Simulation summary

r2SCAN-D4//ωB97X-D3(BJ) run on gaseous TaF(NH2)⁺, triplet, cation of: amidofluorotantalum (remark: the singlet is spin-contaminated, so the true gap is probably about twice this; a ground state's spin is unsure) finished: singlet–triplet electronic energy gap (ES − ET) = 0.13 eV
ωB97M-V//ωB97X-D3(BJ) run on gas-phase dissociation LaCp2⁻ → LaCp + Cp⁻ (remark: not checked against measurements; a ground state's spin is unsure; spin-contaminated) finished: E_diss at 0 K = 2.85 eV
r2SCAN-D4//ωB97X-D3(BJ) run on gas-phase dissociative electron attachment e⁻ + SeH(OMe) → SeH + OCH3⁻ (remark: not checked against measurements) finished: thermochemical reaction threshold ΔE(0 K) = 0.57 eV
LAK on r2SCAN geometries run on amorphous In-Ga-Zn-O (In:Ga:Zn = 1:1:4), O atom (bonded to 4 Zn; 3.03 Å from the defect) at an O vacancy holding two H (charge +2; as one H on metal and a hydroxyl; the missing O was bonded to 1 In and 3 Zn; nearest metals Zn at 1.9 Å, Zn at 2.0 Å, Zn at 2.4 Å, In at 2.6 Å and Ga at 3.1 Å) (remark: such values missed their lab check; a learned potential made the glass) finished: oxygen-17 quadrupolar coupling C_Q = -1.91 MHz
r2SCAN run on amorphous In-Ga-Zn-O (In:Ga:Zn = 5:1:6), O atom (bonded to 2 In and 2 Zn; 2.53 Å from the defect) at an O vacancy holding one H (charge +1; as H on metal; the missing O was bonded to 2 In and 2 Zn; nearest metals Zn at 2.0 Å, In at 2.2 Å, Zn at 2.2 Å, In at 2.3 Å and Ga at 3.7 Å) (remark: such values missed their lab check; a learned potential made the glass; the sign means little, as η is near 1) finished: oxygen-17 quadrupolar coupling C_Q = -2.57 MHz, EFG asymmetry parameter η = 0.92
PBE0-D3(BJ) run on gas-phase reaction BH2I → BH + HI (remark: not checked against measurements) finished: reaction enthalpy at 298 K = 436.7 kJ mol⁻¹, reaction entropy change at 298 K, 1 bar = 124 J/(mol K)
ωB97M-V//r2SCAN+rVV10 with a CCSD(T) cluster correction run on α-cristobalite SiO2(101) with 4.9 F per nm², ligand transfer F* + NbCl5 → Cl* + NbFCl4, which hands Cl to a top Si atom (originally bonded to 3 O and 1 F), 1.63 nm² cell (remark: not checked against measurements) finished: E_ads before reaction (negative = bound) = -0.45 eV, ΔE_rxn (separated reactants → separated products) = 0.38 eV, energy of the adsorbed product state with respect to the separated reactants = -0.06 eV, product desorption energy = 0.44 eV
r2SCAN run on amorphous Ga-Zn-O with Ga:Zn = 5:1, O atom (bonded to 3 Ga; 2.76 Å from the defect) at interstitial H (charge -1; as H on metal; nearest metals Ga at 1.6 Å, Ga at 2.5 Å, Ga at 2.8 Å, Ga at 3.0 Å and Ga at 3.3 Å) (remark: such values missed their lab check; a learned potential made the glass; usually not the lowest form at this charge) finished: oxygen-17 quadrupolar coupling C_Q = 5.39 MHz, EFG asymmetry parameter η = 0.83
ωB97M-V//PBE0-D3(BJ) run on gas-phase reaction SeH(OtBu) → Se + tBuOH (remark: not checked against measurements; the products need a change of spin) finished: ΔH‡ (298 K), one step = 166.7 kJ mol⁻¹, one-step activation free energy at 298 K and 1 bar = 167 kJ mol⁻¹, one-step activation free energy at 500 K and 1 bar = 168 kJ mol⁻¹, one-step activation free energy at 700 K and 1 bar = 169 kJ mol⁻¹
HSE06 run on N_O with added H near the a-Al₂O₃/a-InGaZnO₄ interface, at a depth of 2.5 Å in amorphous InGaZnO₄ from interface 1 (remark: one site in one model; the passivant doesn't stay bonded at the defect; its depth differs with its charge) finished: net spin magnetic moment in charge state +2 = 0.00 Bohr magnetons
rev-vdW-DF2 run on CH₃C(C)CHC(C)CH₃ adsorbed on CN-precovered Ru(0001) with 2.0 CN per nm², slab area 1.02 × 10⁻¹⁴ cm² per cell finished: net atoms-in-molecules (AIM) charge of the adsorbate = -0.88 e, adsorption-induced work function shift Δφ = -0.87 eV, upper end of the adsorbate's harmonic vibrational spectrum = 3031 cm⁻¹
PBEsol run on zinc blende AlP, O at an interstitial site, in the q = -2 charge state finished: shortest O–Al distance around O (×4) = 1.97 Å, stretching force constant between oxygen and each of its 4 nearest aluminum atoms = 2.3 eV/Å², shortest O–P distance around O (×6) = 2.89 Å, stretching force constant between oxygen and each of its 6 nearest phosphorus atoms = 2.7 eV/Å²
rev-vdW-DF2//r2SCAN+rVV10 run on Si(110), with one H on each top Si atom, reaction Si-H* + SiCl4 → Si-SiCl3* + HCl, 1.25 nm² cell (remark: r2SCAN+rVV10 missed its lab check on barriers) finished: energy barrier with respect to the adsorbed state = 2.60 eV, transition-state energy referenced to the reactants at infinite separation = 2.29 eV
harmonic transition-state theory on rev-vdW-DF2 run on reaction MoCp2Cl2* + AlH2* → MoCp2Cl* + AlH2Cl* on Mo(110) (remark: this method missed its lab check on barriers; the path may rise further; the barrier may be far too high, as the path may not begin at the reactant's lowest pose; only an estimate, as no saddle converged) finished: log10 of the forward rate constant in site⁻¹ s⁻¹ at 200 °C and unit coverages = 2.5, log10 of the forward rate constant in site⁻¹ s⁻¹ at 300 °C and unit coverages = 4.2, log10 of the forward rate constant in site⁻¹ s⁻¹ at 400 °C and unit coverages = 5.4, 300 °C reverse rate constant per site at unit coverages, log10(k/s⁻¹) = -22.2
ωB97M-V/C-PCM//B3LYP-D4 run on Si–Ge oxidation by H₂O₂(aq) in SiGe modeled as the SiH₂(OH)-Ge(SiH₃)₃ cluster, alternative path (not the lowest found) via multi-step oxidation, 3 extra explicit waters, 1 M etchant (remark: this method missed its lab check; ωB97M-V's barriers for Ge and SiGe are far above those from measured etch rates) finished: maximum Gibbs energy rise from the reactants or any minimum to a later transition state at 25 °C = 91.7 kJ mol⁻¹
r2SCAN-D4//ωB97X-D3(BJ) run on gaseous Cu(CO), name: carbonylcopper (remark: not checked against measurements) finished: vertical IE = 7.36 eV, ionization energy (adiabatic) = 7.07 eV, vertical first electron affinity = 0.78 eV
HSE06 on r2SCAN+rVV10 geometries run on wz-Al₀.₇₅Sc₀.₂₅N with a cation-site La concentration of 8.33%, zero pressure, single Al₃₂Sc₁₂La₄N₄₈ SQS realization, lowest switching path found with all atoms free to move independently, 48 f.u. finished: computed energy band gap (at the transition state) = 3.54 eV
r2SCAN-D4//ωB97X-D3(BJ) run on polar dissociation of an isolated GeF₄ molecule to GeF₃⁺ and F⁻ by electron impact (remark: not checked against measurements) finished: thermochemical reaction threshold ΔE(0 K) = 12.08 eV
ωB97X-D3(BJ) run on gaseous SiF3(OPh)⁻, doublet, anion of: trifluoro(phenoxy)silane (remark: the ion is at best metastable) finished: shortest centre–ligand Si–F bond distance = 1.632 Å, longest Si(center)–F(ligand) distance = 1.681 Å, internuclear separation R(Si–O) = 1.794 Å, θ_min(F–Si–F) = 95 degrees, θ_max(F–Si–F) = 105 degrees, smallest ∠(F–Si–O) = 90 degrees
r2SCAN on HSE06 geometries run on β-Si₃N₄, substitutional C on the Si site, charge -1, spin 1/2, about C1 symmetry, nucleus: N with 2 Si at 1.62 to 1.63 Å, 2.43 Å from the atom with the most spin (remark: this charge is never the stable one) finished: e²Qq/h (¹⁴N) = 0.83 MHz, net spin within the atom's Voronoi cell = 0.040 electrons
rev-vdW-DF2 run on RuF3 adsorbed on Al-terminated RuAl(100) precovered with 4.7 I per nm², 1.07 nm² cell finished: net atoms-in-molecules (AIM) charge of the adsorbate = -2.32 e, adsorption-induced work function shift Δφ = 0.17 eV, upper end of the adsorbate's harmonic vibrational spectrum = 465 cm⁻¹
r2SCAN + SOC run on HgTl in No. 221, cell and coordinates from the r²SCAN meta-GGA finished: average carrier speed at the Fermi level = 11.7 ×10⁵ m/s
RPBE on rescaled r2SCAN geometries run on MoP in No. 187, free-standing (11-20) nanofilm (thickness 0.49 nm), 3 monolayers, 300 K, transport along [1-100] (remark: not checked against measurements) finished: G_ball/W (ΔEF = -0.2 eV) = 2.21 G₀/nm, G_ball/W (ΔEF = -0.1 eV) = 1.96 G₀/nm, G_ball/W (ΔEF = +0.1 eV) = 2.34 G₀/nm, G_ball/W (ΔEF = +0.2 eV) = 2.01 G₀/nm
one-shot HSE06 on r2SCAN+rVV10 orbitals and geometries run on unsupported slab model of β-Ga₂O₃(-201) built from 6 cation layers of the C2/m crystal, indexed to lattice parameters 12.2, 3.0 and 5.8 Å, clean slab with relaxed in-plane lattice vectors, areas of the bulk-truncated slab (remark: not checked against measurements; the k-mesh can miss a band edge) finished: ionization energy averaged over both surfaces = 8.83 eV, mean electron affinity of the two faces = 4.79 eV, computed energy band gap (counting any surface states) = 4.03 eV